DFT results

compound & symmetry & functional & average partial charge on yttrium by Bader partitioning [e] & average partial charge on indium by Bader partitioning [e] & average partial charge on carbon by Bader partitioning [e] \\
\hline
cubic Y6In2C & Fm-3m, cubic & r²SCAN & 1.31 & -2.39 & -2.45 \\